Calculated properties

Formula & System & Theory & Remark & Quadrupole coupling C_Q of ¹⁷O [MHz] \\
\hline
InGaZnO$_4$ in the amorphous state & O atom (bonded to 3 Ga; 2.81 Å from the defect) at interstitial H (charge -1; as H on metal; nearest metals Ga at 1.6 Å, Zn at 1.8 Å, Ga at 2.9 Å, In at 3.0 Å and Ga at 3.2 Å) & LAK on r2SCAN geometries & such values missed their lab check; a learned potential made the glass; usually not the lowest form at this charge & 4.04 \\